DFT results

Crystal & Symmetry & System & Theory & Remark & Result \\
\hline
PbZr$_{2}$O$_{2}$ & I4/mmm & - & r2SCAN meta-GGA & - & theoretical density 8.59 g/cc; decomposition energy ΔE$_{d}$ (compound minus competing phases) 106 meV/atom; cohesive energy E$_{c}$ 6.24 eV atom⁻¹; density of states at the Fermi energy 0.48 per eV per atom \\
Sn5PoTe4 & I4/m & - & HSE06 hybrid DFT & - & theoretical min. direct gap 0.08 eV \\
Ra$_{2}$SiO$_{4}$ & P$\bar{3}$m1 & (0001) face & r2SCAN meta-GGA & perhaps lowered by a distortion & γ$_{surf}$ 0.63 J m⁻² \\
Mg$_{2}$B$_{2}$O & R$\bar{3}$m & - & DFT-LDA & - & theoretical density 3.10 g/cc; decomposition energy ΔE$_{d}$ (compound minus competing phases) 79 meV/atom; density of states at the Fermi energy 0.14 per eV per atom \\
Hf$_{3}$Au$_{4}$Sn$_{4}$ & I$\bar{4}$2m & - & r2SCAN with the gap of HSE06, with independent particles & - & extinction coefficient k of the film at 193 nm 1.96; Re(ñ) of the film at 193 nm 1.24; film thickness required to reach an optical density of 3 at 193 nm 57 nm \\
PdAlO$_{2}$ & R$\bar{3}$m & - & r2SCAN, from the optical spectrum & - & free-carrier plasma energy 4.04 eV \\
ZrSnO$_{4}$ & Cmmm & - & r2SCAN meta-GGA & - & average volume per atom 12.5 Å3/atom \\
PdHg & P6$_{3}$/mmc & (20$\bar{2}$1) face & r2SCAN meta-GGA & - & WF 4.59 eV \\